Computed values

Compound; System; Method; Remark; Result
ZrO2 in the antipolar Pbca phase with Si substituting on 3.12% of cation sites and uncompensated V_O on 1.56% of O sites; fully relaxed Zr31SiO63 supercell, one special quasi-random structure; r2SCAN+rVV10; not checked against measurements; calculated band gap (counting any defect levels) 2.1 eV
defect pyrochlore phase of KTaO3; stress-free, space group Fd-3m; HSE06 on r2SCAN+rVV10 geometries; "not checked against measurements; the defect-pyrochlore cell's phonons weren't tested"; calculated band gap 4.9 eV
Zn+Si co-substituted Al0.75Sc0.25N in the zinc blende structure (cation site fractions: Zn 2.08%, Si 2.08%); fully relaxed Al34Sc12SiZnN48 supercell, one special quasi-random structure; DFT (LDA); the same calculation in HSE06 missed its lab check; calculated band gap (counting any defect levels) 2.4 eV
antipolar Pbca-ZrO2 with 3.12% of the host cations replaced by strontium and 1.56% of the oxygen sites left vacant to compensate; in-plane lattice fixed to the polar phase's (111) plane at +2% biaxial strain, most stable orientation of this phase, one Zr31SrO63 special quasirandom structure; HSE06 on r2SCAN+rVV10 geometries; not checked against measurements; calculated band gap (counting any defect levels) 5.3 eV
zincblende AlN with 6.25% Si and 2.08% charge-compensating vacancies on the cation sublattice; fully relaxed Al44Si3N48 supercell, one special quasi-random structure; DFT-PBEsol; the same calculation in HSE06 missed its lab check; calculated band gap (counting any defect levels) 1.6 eV
BaSnO3 (perovskite); R-3m film in (111) orientation, strained +2% along both in-plane directions; DD-PBE0 on r2SCAN+rVV10 geometries; "not checked against measurements; functionals give different space groups"; calculated band gap 2.4 eV
anatase cell of 8 TiO2 units with 1 of its titanium atoms replaced by tellurium; stress-free, space group Cm; HSE06 on r2SCAN+rVV10 geometries; not checked against measurements; calculated band gap 2.0 eV
P42/nmc tetragonal HfO2 containing 6.25% titanium on the metal sites; in-plane lattice fixed to the polar phase's (111) plane at +3% biaxial strain, most stable orientation of this phase, one Hf30Ti2O64 special quasirandom structure; HSE06 on r2SCAN+rVV10 geometries; "not checked against measurements; the tetragonal cell is distorted, and is tetragonal only on average"; calculated band gap (counting any defect levels) 5.0 eV
tetragonal (P42/nmc) ZrO2 co-doped with Y on 6.25% and Si on 3.12% of the cation sites, with compensating vacancies on 1.56% of the O sites; fully relaxed Zr29Y2SiO63 supercell, one special quasi-random structure; hybrid DFT (HSE06); "not checked against measurements; the tetragonal cell is distorted, and is tetragonal only on average"; calculated band gap (counting any defect levels) 5.8 eV
Hf0.5Zr0.5O2 (polar orthorhombic, Pca2_1) with Y on 6.25% of cation sites and O-site vacancies of which 1.56% of O sites are compensating and 3.12% uncompensated; zero stress, one Hf15Zr15Y2O61 SQS supercell, coherent switching path through the t-phase; HSE06 on r2SCAN+rVV10 geometries; -; calculated band gap (at the transition state) 2.0 eV
layered hexagonal (held flat) AlN with Mg on 25% of the cation sites and Ta on 12.5% of the cation sites; clamped to the wurtzite phase's (0001) plane at +3% biaxial strain, one quasi-random Al30Mg12Ta6N48 cell; DFT (r2SCAN); the same calculation in HSE06 missed its lab check; calculated band gap (counting any defect levels) 1.1 eV
monoclinic (P21/c) ZrO2 with La on 3.12% of the cation sites and F on 1.56% of the anion sites; stress-free, one quasi-random Zr31LaO63F cell; HSE06 on r2SCAN+rVV10 geometries; not checked against measurements; calculated band gap (counting any defect levels) 5.2 eV